1. LiZr(CO3)(PO4) (P21): r2SCAN valence-band separation E_v1 − E_v2 0.00 eV
2. Ba2HI2F (P-4m2): r2SCAN+rVV10 valence-band separation E_v1 − E_v2 0.37 eV
3. Rb6OSI2 (Fm-3m): r2SCAN+rVV10 valence-band separation E_v1 − E_v2 0.00 eV
4. Rb2CaThSe4 (P2/m): r2SCAN+rVV10 valence-band separation E_v1 − E_v2 0.00 eV
5. layered perovskite calcium pyroniobate (P21): r2SCAN valence-band separation E_v1 − E_v2 0.00 eV
6. MgNb2S4 (Pnnm): r2SCAN valence-band separation E_v1 − E_v2 0.73 eV
7. Tm2GeI2 (R-3m): r2SCAN+rVV10 valence-band separation E_v1 − E_v2 0.00 eV
8. strontium nitride hydride (R-3m): r2SCAN valence-band separation E_v1 − E_v2 0.00 eV
9. Fr2TlAlH6 (Fm-3m): r2SCAN valence-band separation E_v1 − E_v2 0.92 eV
10. NaBa2CuO4 (P4/mmm): r2SCAN valence-band separation E_v1 − E_v2 0.22 eV
11. RbK2Mg2Cl7 (I4/mmm): r2SCAN+rVV10 valence-band separation E_v1 − E_v2 0.00 eV
12. CaGa2As2O7 (R32): r2SCAN valence-band separation E_v1 − E_v2 0.11 eV
13. ZnSiTeO6 (P-31c): r2SCAN valence-band separation E_v1 − E_v2 0.00 eV
14. Ag4(SO4)Te (P213): r2SCAN valence-band separation E_v1 − E_v2 0.00 eV
15. K4Y3BiO8 (R-3m): r2SCAN valence-band separation E_v1 − E_v2 1.23 eV
16. Rb2LaNpO6 (Fm-3m): r2SCAN valence-band separation E_v1 − E_v2 0.00 eV